TiN(001)/amorphous Al<sub>2</sub>O<sub>3</sub>/TiN(001) with an excess of 5.2 O atoms nm⁻², Al atom (bonded to 3 O at 1.72 to 1.77 Å and 1 N at 1.88 Å; bonded to the added N; 2.6 Å into the amorphous Al2O3 from the electrode's outer plane) at interstitial N (1.0 Å outside the electrode's outer plane) in a stack by PBEsol ΔSCF on r2SCAN geometries (remark: atoms' shifts narrowly missed their lab check; one small model of the interface; the stack has a lower, rebuilt form; includes a wider rearrangement of the stack; atoms move off their sites; the oxide's binding energies are probably too high) => Al 2p binding energy relative to the Fermi level, calibrated to one measured line 73.65 eV
metal-insulator-metal stack (monoclinic HfO<sub>2</sub>(001), Ti<sub>3</sub>AlC(001) electrodes), Al atom (bonded to 1 O at 1.88 Å, 1 N at 2.00 Å and 3 Ti at 2.81 to 2.98 Å; bonded to the added N; in the electrode's outer plane) at interstitial N (0.4 Å outside the electrode's outer plane) in a stack by LAK ΔSCF on r2SCAN geometries (remark: atoms' shifts narrowly missed their lab check; one small model of the interface; the stack's own moments are left out) => Al 2p binding energy relative to the Fermi level, calibrated to one measured line 73.34 eV
W(110)/a-Al<sub>2</sub>O<sub>3</sub>/W(110), Al atom (bonded to 5 O at 1.79 to 2.05 Å; 5.5 Å into the amorphous Al2O3 from the electrode's outer plane) in a stack by r2SCAN ΔSCF (remark: atoms' shifts narrowly missed their lab check; one small model of the interface; the stack has a lower, rebuilt form; the oxide's binding energies are probably too high) => Al 2p binding energy relative to the Fermi level, calibrated to one measured line 76.03 eV